Simulation summary

formula & symmetry & system & method & remark & result \\
\hline
ScCu4Al & #216 & Zn_Al, on 1 of 4 sublattice sites & GAM & - & ΔE_sub 0.44 eV \\
(110) HfTi4C2N3 surface & #107 & 6.5 Å thick film & DFT-PBEsol & - & N(E) within ~0.2 eV of E_F 0.273 states/eV per atom \\
chalcopyrite zinc germanium arsenide & - & Se_Ge, on 1 of 8 sublattice sites & DFT-r2SCAN & - & a 5.694 Å; c-axis lattice parameter 11.29 Å; avg. dopant–NN distance (4 neighbors) 2.637 Å; ΔV/V (per-atom volumes) 1.519 % \\
(001) Sc2W2C3 surface & #12 & 10.3 Å thick film & DFT-HSE06 & - & work function Φ 4.42 eV \\
MoSi2-type Ti2Pd & - & Bi_Pd, on 1 of 9 sublattice sites & vdW-DF2 & doubtful: it includes the strain energy of another functional's geometry & ΔE_sub 2.31 eV \\
Sr3PdSn3Bi2 & - & slab model of the (10-10) surface, slab thickness of about 14 Å, indexed in the ordered cell, Sr atoms nearest the surface replaced with Eu & DFT-PBEsol & - & avg. NN distance r_NN 3.003 Å; distance between the outermost atomic planes 12.10 Å; substituent–host NN distance in the slab 2.981 Å \\
iron monosilicide (FeSi) & - & slab model of the (110) surface, roughly 14 angstroms thick & DFT (LDA) & - & computed band-gap energy 0.00 eV \\
ordered Hf0.5Zr2.5Fe4In & #12 & - & DFT-HSE06 & - & N(E) within ~0.4 eV of E_F 0.396 states/eV per atom; Hf3Fe4In–Zr3Fe4In mixing energy (R-3m endmembers as reference) -5.458 meV atom⁻¹ \\
CsPbInBr4Cl2 & C2 & - & SevenNet-l3i5 (machine-learned potential) & - & transverse wave speed c_T in a polycrystalline solid 1.010 km/s; θ_D^el 96.43 K \\
Pt2InGa3 & Pn-3m & - & DFT-PBEsol & - & computed band-gap energy 0.00 eV \\
(100) Li4IrO5 surface & #87 & 9.9 Å thick film & DFT-HSE06 & doubtful: it includes the strain energy of another functional's geometry & surface energy σ 1.32 J m⁻² \\
ordered InP0.8As0.2 & #82 & - & MS2 & - & computed direct band gap 0.784 eV \\
Zr3Pd5 & #123 & - & DFT-HSE06 & - & N(E) within ~0.4 eV of E_F 0.422 states/eV per atom \\
silver mercury iodide (Ag2HgI4) & #82 & Hg_Ag[0] (site 1 of 2), 35-atom host supercell, chemical potentials taken from the elemental phases & DFT-PBEsol & doubtful & formation energy E_f 0.71 eV \\
(100) BaSrCdAs2 surface & #36 & 4.5 Å thick film & TM & - & computed direct band gap 0.943 eV \\
Au4Cu & #139 & - & DFT-r2SCAN & - & a 2.881 Å; c-axis lattice parameter 19.68 Å; density ρ 17.31 g/cm3; avg. NN distance r_NN 2.759 Å; minimum interatomic distance 2.677 Å \\
SnTiO3 & - & Sn_Ti[0] in a sheet, 30-atom supercell & HISS & - & computed largest energy gap near the Fermi level 3.757 eV; computed energy separation between the highest filled and lowest empty states 3.757 eV \\
Sr2Au3Zn4Sn & P-4m2 & Ba substituting for Sr, 12.5% Ba & DFT-PBEsol & - & N(E) within ~0.4 eV of E_F 0.448 states/eV per atom \\
Ti4MoAl3 & #8 & V_Ti[0] (next to 2 Al, 2 Mo and 8 Ti), 32-atom host supercell, chemical potentials taken from the elemental phases & DFT (LDA) & doubtful: it includes the strain energy of another functional's geometry & formation energy E_f 2.86 eV \\
SrB2MnO6 & #148 & V_B[0], 40-atom host supercell, chemical potentials taken from the elemental phases & DFT-PBEsol & - & formation energy E_f 8.21 eV \\
Ca3AlO & #221 & Zn_Ca, on 1 of 24 sublattice sites & r2SCAN+SOC & doubtful & ΔE_sub 1.91 eV \\
serrabrancaite (H2MnPO5) & - & S_O (next to 1 P), on 1 of 20 sublattice sites & PBEsol+DMFT & not the ground state & largest long-lived d-shell local moment in the paramagnetic state 4.015 μB; largest unscreened (instantaneous) d-shell local moment 4.098 μB \\
Mg6Ag2Ga & P-3m1 & neutral Ag-on-Mg antisite (next to 4 Ag, 3 Ga and 7 Mg), 36-atom cell, from the pure elements & DFT-PBEsol & - & formation energy E_f 0.27 eV \\
K2NaUCl6 & #225 & - & PBEsol+U & - & maximum spin magnetic moment on a single atom 2.953 μB \\